{"formula": "Li4ZnP2", "sg": "I212121", "xc": "r²SCAN+rVV10, quasi-harmonic to first order", "r2SCAN thermal pressure coefficient at 300 K [MPa/K]": 3.51, "r2SCAN Grüneisen parameter γ at 300 K": 1.43, "mean linear thermal expansion coefficient at 300 K from r2SCAN [ppm/K]": 23.9}
{"formula": "TiNb2C3", "sg": "I41/amd", "case": "(100) surface", "xc": "DFT-r2SCAN", "electron work function [eV]": 3.64}
{"formula": "BeBON", "sg": "R3m", "xc": "DFT-r2SCAN", "enthalpy of formation [eV atom⁻¹]": -2.03}
{"formula": "monoclinic MgTe9", "sg": "C2, No. 5", "xc": "r²SCAN+rVV10", "bulk modulus B0 [GPa]": 26}
{"formula": "tetragonal InLi3P2", "sg": "P42/nmc, No. 137", "xc": "ensemble Monte Carlo (on r²SCAN's valleys corrected by HSE06)", "electron vd (100 kV/cm) [10⁷ cm/s]": 1.39}
{"formula": "tetragonal Ba9O8", "sg": "I4/mmm, No. 139", "xc": "r²SCAN+rVV10", "bulk modulus B0 [GPa]": 66}
{"formula": "tetragonal BeNb5Si2", "sg": "I4/mcm, No. 140", "xc": "DFT-PBEsol", "calculated band gap Eg [eV]": 0.00}
{"formula": "tetragonal O20Sb12Si", "sg": "I-4, No. 82", "xc": "DFT-HSE06", "calculated minimum vertical gap between the valence and conduction bands [eV]": 4.11, "density [g cm⁻³]": 4.43, "E_compound − E_competing phases [meV per atom]": 47}